Relaxed structures from a DFT study of interstitial H near the interface of Al2O3 on Al0.25Ga0.75N(0001)

They can include metastable forms and reference structures, such as a clean host or a free molecule. Learned potentials proposed many of the starting structures, and made any amorphous part.

A periodic cell (Al142Ga112H9N150O158, net moment 1 μB), relaxed in HSE06:
571
Lattice="11.037 11.47 0 -11.92 11.47 0 -0.3357 -0.4538 23.5157" pbc="T T T"
N -8.434 12.356 0.02
N 3.045 12.357 0.019
N 5.13 14.65 0.047
N 2.525 4 0.123
N -0.533 4.795 0.119
N -3.641 5.496 0.074
N 0.797 10.092 0.068
N -6.349 14.648 0.055
N 2.083 15.47 0.121
N -0.974 16.265 0.125
N -4.083 16.964 0.086
N 0.355 21.561 0.067
N 0.352 1.683 0.207
N 4.703 6.292 0.217
N -4.563 8.595 0.191
N 6.914 8.593 0.194
N -0.09 13.154 0.208
N -3.201 13.867 0.164
N 8.278 13.869 0.159
N 4.264 17.761 0.209
N 1.729 7.083 0.288
N -1.443 7.845 0.33
N -7.537 9.33 0.257
N 3.941 9.33 0.258
N -2.368 10.923 0.331
N 9.109 10.923 0.332
N -5.39 11.634 0.326
N 6.088 11.634 0.325
N 1.288 18.552 0.286
N -1.886 19.313 0.331
Al -6.753 12.928 0.733
Al 4.727 12.93 0.731
Ga -9.742 13.65 0.727
Ga 1.737 13.65 0.727
Ga -4.579 15.185 0.699
Ga 6.901 15.19 0.691
Ga -1.007 3.007 0.756
Ga 1.217 5.255 0.808
Ga -1.912 6.001 0.811
Ga -4.945 6.765 0.783
Ga -8.918 10.624 0.762
Ga 2.561 10.626 0.762
Ga -0.527 11.34 0.812
Ga -1.449 14.476 0.759
Ga -7.606 15.934 0.774
Ga 3.873 15.935 0.769
Ga 0.777 16.725 0.809
Ga -2.352 17.471 0.818
Ga -5.39 18.235 0.79
Ga -0.969 22.81 0.811
Al 3.48 7.576 0.855
Ga 0.35 8.354 0.857
Ga -2.817 9.094 0.901
Ga 8.661 9.095 0.903
Al -5.82 9.836 0.865
Al 5.658 9.837 0.866
Al -3.642 12.187 0.887
Al 7.836 12.189 0.886
Al 3.04 19.045 0.851
Ga -0.092 19.823 0.855
N -0.97 2.971 2.709
N 4.308 4.491 2.734
N -4.963 6.8 2.739
N 6.515 6.8 2.744
N 3.391 7.563 2.741
N -8.935 10.669 2.723
N 2.544 10.67 2.724
N -6.756 12.864 2.678
N 4.723 12.865 2.676
N -9.773 13.64 2.704
N 1.706 13.64 2.703
N -1.411 14.441 2.712
N -4.53 15.196 2.696
N 6.949 15.197 2.691
N 3.867 15.961 2.73
N 2.95 19.032 2.738
N 1.233 5.303 2.762
N -1.873 6.014 2.766
N 0.386 8.308 2.798
N -2.761 9.091 2.818
N 8.717 9.091 2.82
N -5.826 9.891 2.751
N 5.652 9.892 2.752
N -0.537 11.372 2.755
N 10.942 11.372 2.754
N -3.685 12.152 2.766
N 7.793 12.154 2.764
N 0.792 16.773 2.762
N -2.315 17.484 2.771
N -0.056 19.778 2.797
Ga 2.542 3.976 3.348
Ga -7.618 9.367 3.349
Al -5.424 11.653 3.341
Al 6.054 11.654 3.34
Al -8.484 12.401 3.338
Al 2.995 12.402 3.338
Ga -6.29 14.663 3.324
Ga 5.19 14.665 3.321
Ga 2.102 15.446 3.346
Ga 0.359 1.699 3.356
Ga -0.536 4.748 3.382
Ga -3.654 5.503 3.358
Ga 4.745 6.284 3.356
Al 1.675 7.045 3.378
Ga -1.417 7.807 3.384
Ga -4.532 8.579 3.407
Ga 6.946 8.58 3.409
Ga 3.861 9.368 3.351
Ga 0.803 10.117 3.4
Ga -2.321 10.889 3.395
Ga 9.157 10.891 3.394
Ga -0.082 13.168 3.356
Ga -3.192 13.945 3.357
Ga 8.287 13.947 3.355
Ga -0.976 16.217 3.384
Ga -4.096 16.973 3.362
Ga 4.305 17.754 3.353
Al 1.234 18.515 3.376
Ga -1.858 19.277 3.385
Ga 0.361 21.587 3.399
N -5.402 11.649 5.242
N 6.076 11.649 5.242
N 0.309 1.722 5.314
N -2.699 2.476 5.315
N 2.54 3.976 5.3
N -0.555 4.707 5.343
N -3.671 5.544 5.313
N -6.687 6.315 5.311
N 4.79 6.315 5.314
N 1.661 7.035 5.277
N -1.447 7.838 5.335
N -7.643 9.387 5.3
N 3.836 9.388 5.302
N -10.657 10.127 5.344
N 0.822 10.127 5.346
N -2.309 10.839 5.348
N 9.169 10.839 5.347
N -8.52 12.368 5.256
N 2.959 12.367 5.256
N -0.132 13.192 5.314
N -3.141 13.946 5.316
N -6.28 14.684 5.282
N 5.2 14.684 5.28
N 2.099 15.446 5.299
N -0.996 16.177 5.343
N -4.113 17.014 5.315
N 1.22 18.506 5.275
N -1.888 19.308 5.336
N -4.493 8.562 5.358
N 6.984 8.563 5.359
Ga 2.093 2.192 5.945
Al -0.978 2.958 5.946
Ga -4.067 3.734 5.916
Ga 4.316 4.506 5.891
Ga -1.878 6.026 5.922
Al -4.951 6.806 5.909
Al 6.526 6.806 5.911
Ga -8.052 7.582 5.914
Ga 3.425 7.583 5.917
Ga 0.344 8.328 5.937
Al -2.747 9.086 5.931
Al 8.731 9.086 5.931
Ga -5.85 9.869 5.913
Ga 5.628 9.869 5.914
Al -8.931 10.632 5.923
Al 2.548 10.632 5.925
Ga -3.637 12.15 5.925
Ga 7.841 12.151 5.924
Ga -6.748 12.899 5.9
Ga 4.731 12.9 5.9
Ga 1.652 13.663 5.945
Al -1.419 14.428 5.946
Ga -4.509 15.203 5.918
Ga 3.875 15.977 5.89
Ga 0.779 16.724 5.949
Ga -2.319 17.496 5.922
Ga -0.097 19.798 5.936
Ga -0.093 -0.08 5.962
Ga 1.219 5.254 5.951
Ga -0.534 11.389 5.963
N 4.269 4.497 7.833
N -4.945 6.808 7.798
N 6.532 6.808 7.798
N -2.726 9.1 7.828
N 8.752 9.1 7.827
N -8.912 10.608 7.824
N 2.566 10.609 7.826
N 3.828 15.967 7.831
N -0.058 -0.05 7.919
N 2.057 2.229 7.923
N -0.98 2.906 7.858
N -4.042 3.702 7.87
N 1.25 5.228 7.927
N -1.861 6.013 7.863
N -8.046 7.624 7.867
N 3.432 7.624 7.87
N 0.348 8.317 7.887
N -5.894 9.877 7.861
N 5.584 9.878 7.862
N -0.499 11.42 7.921
N -3.636 12.176 7.884
N 7.842 12.177 7.884
N -6.761 12.917 7.852
N 4.718 12.917 7.852
N 1.616 13.699 7.923
N -1.421 14.376 7.857
N -4.483 15.171 7.87
N 0.81 16.697 7.926
N -2.302 17.483 7.863
N -0.093 19.787 7.885
Ga -6.72 6.299 8.413
Ga 4.757 6.299 8.414
Ga -4.517 8.619 8.437
Ga 6.961 8.619 8.437
Ga -6.294 14.707 8.437
Ga 5.185 14.707 8.437
Al 0.33 1.691 8.541
Al -2.73 2.45 8.458
Al 2.572 3.971 8.478
Ga -0.572 4.72 8.504
Ga -3.638 5.524 8.466
Ga 1.679 7.054 8.507
Ga -1.421 7.794 8.504
Al -7.622 9.38 8.466
Al 3.856 9.38 8.468
Ga -10.669 10.096 8.533
Ga 0.809 10.096 8.536
Ga -2.284 10.887 8.499
Ga 9.194 10.887 8.498
Ga -5.419 11.663 8.499
Ga 6.059 11.664 8.5
Ga -8.525 12.393 8.507
Ga 2.954 12.393 8.509
Al -0.111 13.16 8.541
Al -3.171 13.92 8.457
Al 2.131 15.441 8.477
Ga -1.012 16.189 8.502
Ga -4.079 16.994 8.465
Ga 1.238 18.525 8.504
Ga -1.862 19.265 8.502
N -2.701 2.472 10.341
N -6.707 6.28 10.333
N 4.77 6.279 10.334
N -3.141 13.943 10.34
N 2.653 3.981 10.39
N -3.666 5.538 10.415
N -4.538 8.7 10.371
N 6.94 8.699 10.371
N -7.623 9.416 10.363
N 3.855 9.415 10.366
N -2.262 10.885 10.447
N 9.216 10.884 10.445
N -6.315 14.742 10.374
N 5.163 14.742 10.374
N 2.213 15.451 10.388
N -4.107 17.009 10.414
N -1.856 19.232 10.449
N 0.304 1.683 10.493
N -0.602 4.7 10.475
N 1.696 7.029 10.482
N -1.415 7.761 10.452
N -10.626 10.045 10.499
N 0.852 10.045 10.502
N -5.457 11.678 10.461
N 6.021 11.678 10.463
N -8.551 12.363 10.477
N 2.927 12.363 10.479
N -0.136 13.153 10.493
N -1.042 16.17 10.473
N 1.255 18.5 10.478
Ga -4.073 3.717 10.915
Ga 1.235 5.201 10.89
Ga -4.514 15.188 10.912
Ga 0.795 16.671 10.886
Al -1.02 2.934 11.04
Al 4.384 4.563 10.985
Ga -4.973 6.869 10.957
Ga 6.506 6.867 10.957
Ga -7.98 7.599 10.968
Ga 3.498 7.599 10.972
Ga -2.729 9.109 10.999
Ga 8.749 9.107 10.998
Al -5.883 9.91 10.985
Al 5.596 9.909 10.985
Ga -6.795 12.984 11.022
Ga 4.683 12.986 11.025
Al -1.46 14.404 11.039
Al 3.944 16.033 10.984
Ga 2.086 2.231 11.063
Ga 0.342 8.256 11.144
Al -8.923 10.602 11.106
Al 2.555 10.603 11.109
Ga -3.636 12.161 11.053
Ga 7.842 12.159 11.053
Ga 1.644 13.702 11.064
Ga -0.099 19.726 11.14
Ga -1.939 6.012 11.17
Ga -11.977 11.287 11.18
Ga -0.498 11.288 11.182
Ga -2.379 17.482 11.165
H -3.6 12.193 12.592
H 7.883 12.186 12.593
O 1.156 4.99 12.72
O 6.607 7.346 12.723
O -4.869 7.352 12.722
O -6.144 9.909 12.725
O 5.339 9.907 12.726
O -4.582 14.837 12.744
O 6.895 14.837 12.748
O 4.299 16.232 12.75
O 0.722 16.463 12.716
O -7.593 7.482 12.77
O 3.887 7.481 12.774
O -2.4 8.96 12.821
O -7.178 13.489 12.842
O 4.298 13.494 12.844
O -7.182 16.23 12.752
O -2.846 20.426 12.82
O -1.071 2.978 12.867
O -8.884 10.787 12.903
O 2.596 10.79 12.906
O -1.512 14.448 12.865
O 1.88 2.427 12.987
O -2.47 6.114 13.006
O 0.241 7.875 13.047
O -0.235 10.728 12.989
O 1.437 13.901 12.987
O -2.906 17.582 12.999
O -0.198 19.345 13.043
O -0.678 22.196 12.986
Al -3.312 7.649 13.556
Al -6.225 14.85 13.622
Al 5.252 14.854 13.625
Al -3.756 19.112 13.556
Al -2.719 2.853 13.746
Al 0.515 3.561 13.665
Al -6.147 8.296 13.691
Al 5.333 8.293 13.695
Al -3.162 14.317 13.745
Al 0.071 15.037 13.665
Al 4.002 6.042 13.798
Al 0.84 6.371 13.785
Al -7.311 10.736 13.832
Al 4.172 10.735 13.828
Al 3.56 17.513 13.794
Al 0.403 17.843 13.78
Al -0.895 9.195 13.944
Al -1.339 20.661 13.94
Al -8.59 13.624 13.977
Al 2.885 13.632 13.982
Al -10.335 11.15 14.186
Al 1.145 11.154 14.19
O -0.363 5.358 14.598
O 2.416 6.169 14.646
O -3.221 12.747 14.62
O 8.256 12.753 14.62
O -0.798 16.821 14.589
O 1.977 17.641 14.645
Al -2.143 5.707 14.794
O -4.503 8.563 14.752
O 6.974 8.559 14.752
O -6.366 11.868 14.813
O 5.108 11.873 14.813
O -7.765 14.987 14.843
O 3.715 14.996 14.845
Al -2.577 17.173 14.785
O -6.366 6.782 14.91
O 5.111 6.779 14.919
O -7.226 9.307 14.864
O 4.251 9.308 14.862
O -2.451 3.957 15.049
O -1.881 7.601 14.989
O -8.808 12.149 14.988
O 2.663 12.159 14.992
O -2.887 15.424 15.044
O -2.309 19.073 14.979
O 0.451 0.8 15.064
O 0.753 9.648 15.124
O -1.991 10.195 15.114
O 9.487 10.202 15.104
O 0.006 12.267 15.069
O -5.216 14.378 15.074
O 6.256 14.383 15.082
O 0.313 21.117 15.121
Al -1.745 11.917 15.261
Al 9.736 11.923 15.253
O 0.845 3.352 15.4
Al -4.866 12.553 15.432
Al 6.609 12.559 15.431
O 0.406 14.82 15.398
O -3.952 5.853 15.535
O -4.388 17.324 15.501
Al -3.46 9.541 15.837
Al 8.014 9.556 15.82
Al -4.961 7.241 16.005
Al 6.523 7.234 16.016
Al -3.972 4.139 16.182
Al -4.413 15.612 16.17
Al -0.115 4.742 16.328
Al -0.552 16.211 16.323
Al 2.362 6.347 16.417
O -4.197 11.009 16.404
O 7.277 11.017 16.397
Al -7.397 12.219 16.352
Al 4.077 12.224 16.351
Al 1.924 17.818 16.416
Al 4.031 9.034 16.55
Al 0.555 1.931 16.557
Al -7.442 9.028 16.553
Al 0.113 13.4 16.557
Al -7.573 15.319 16.583
Al 3.916 15.327 16.588
O -8.957 8.1 16.728
O 2.519 8.1 16.727
O -1.162 1.288 16.775
O -1.727 5.69 16.819
Al 0.991 9.105 16.773
O -1.606 12.757 16.78
O -2.161 17.165 16.805
Al 0.556 20.58 16.771
O 0.747 6.142 16.867
Al -1.831 7.47 16.91
O 0.308 17.611 16.861
Al -2.26 18.947 16.893
O -3.487 8.174 16.979
O -5.761 12.801 17.03
O 5.714 12.804 17.031
O -3.907 19.672 16.967
O -8.102 13.725 17.136
O 3.379 13.734 17.136
O -6.164 7.945 17.222
O 5.316 7.965 17.218
O -5.991 15.86 17.22
O 5.493 15.883 17.233
O 3.271 5.108 17.286
O -0.671 8.775 17.303
O -7.522 10.657 17.297
O 3.951 10.662 17.296
O 2.832 16.582 17.288
O -1.103 20.247 17.3
O -0.201 3.413 17.554
O -0.643 14.884 17.551
O -2.983 3.702 17.667
O -3.426 15.179 17.657
Al -4.751 11.752 17.926
Al 6.725 11.754 17.924
Al -2.307 13.859 17.95
Al -1.864 2.383 17.951
O -10.41 12.798 18.003
O 1.071 12.798 18.001
H -4.634 17.89 18.11
O -9.911 9.803 18.364
O 1.564 9.802 18.363
Al -2.846 16.722 18.541
Al -2.398 5.243 18.56
O -3.431 12.576 18.646
O 8.05 12.569 18.643
Al -8.66 13.7 18.813
Al 2.818 13.704 18.812
O -1.754 7.11 18.862
Al -6.414 7.584 18.944
Al 5.066 7.582 18.936
O -2.192 18.592 18.858
Al -1.199 9.214 18.976
Al -6.038 16.003 19.038
Al -1.644 20.676 18.972
O -5.577 10.706 19.087
O 5.9 10.708 19.086
Al -10.402 11.382 19.103
Al 1.079 11.384 19.102
Al 5.445 16.016 19.053
O 2.104 3.591 19.219
Al 2.925 5.219 19.246
O -2.796 10.019 19.221
O 8.681 10.016 19.23
Al -7.397 10.568 19.214
Al 4.08 10.567 19.212
O -0.635 10.927 19.185
O 1.66 15.063 19.218
Al 2.482 16.691 19.244
O -1.078 22.392 19.182
Al 0.275 3.363 19.338
O 4.651 5.916 19.296
O -7.74 8.73 19.265
O 3.738 8.728 19.264
Al -0.171 14.842 19.336
O 4.205 17.391 19.303
O 1.681 6.562 19.359
O 1.237 18.033 19.359
O -0.926 2.062 19.482
O -0.838 4.841 19.501
Al 1.94 8.365 19.528
O -8.526 11.993 19.473
O 2.953 11.994 19.472
O -1.369 13.538 19.481
O -7.138 14.662 19.535
O 4.34 14.666 19.533
O -1.287 16.318 19.49
Al 1.498 19.836 19.529
O -3.953 5.116 19.577
Al -2.077 11.867 19.567
Al 9.401 11.86 19.568
O -4.393 16.535 19.61
Al -0.189 6.573 19.695
Al -4.373 9.606 19.73
Al 7.101 9.611 19.736
Al -0.632 18.043 19.695
O -4.993 8.017 19.813
O 6.48 8.021 19.817
O 0.113 8.428 19.957
O -0.328 19.899 19.96
O -10.342 11.121 21.021
O 1.138 11.121 21.021
O 0.54 3.527 21.221
O 3.039 5.039 21.177
O -7.502 10.527 21.192
O 3.976 10.526 21.191
O -5.215 13.475 21.236
O 6.264 13.474 21.229
O 0.096 15.006 21.219
O 2.598 16.509 21.176
O -9.437 8.585 21.348
O 2.041 8.585 21.348
O -2.638 11.998 21.294
O 8.839 11.996 21.293
O -8.521 13.671 21.433
O 2.956 13.671 21.43
Al -6.705 14.327 21.426
Al 4.774 14.326 21.419
O -6.143 16.146 21.449
O 5.343 16.149 21.427
O -2.553 3.765 21.482
Al -3.897 5.043 21.517
O -0.674 6.286 21.459
O -4.25 9.674 21.5
O 7.224 9.673 21.506
Al 2.735 11.843 21.549
O -2.993 15.232 21.497
O -1.12 17.754 21.459
O -3.471 6.841 21.61
O -6.664 7.556 21.604
O 4.812 7.554 21.607
O -1.462 9.195 21.628
Al 0.468 9.517 21.632
Al -8.744 11.842 21.55
Al -4.346 16.503 21.555
O -3.919 18.305 21.613
O -1.907 20.661 21.631
Al 0.025 20.985 21.631
Al -0.895 4.463 21.715
Al -1.338 15.934 21.723
Al 2.233 3.555 21.753
Al -4.863 7.991 21.76
Al 6.612 7.989 21.765
Al -3.599 13.505 21.784
Al 7.88 13.508 21.778
Al 1.791 15.026 21.751
Al 4.456 5.81 21.867
Al -7.816 8.921 21.905
Al 3.661 8.92 21.906
Al 4.019 17.281 21.857
Al -1.86 7.458 22.019
Al -2.738 10.393 22.027
Al 8.739 10.392 22.028
Al -2.306 18.925 22.02
H 0.01 1.208 22.703
H -0.433 12.678 22.704
H 1.364 6.654 22.785
H -5.697 11.16 22.817
H 5.782 11.16 22.817
H 0.923 18.122 22.783
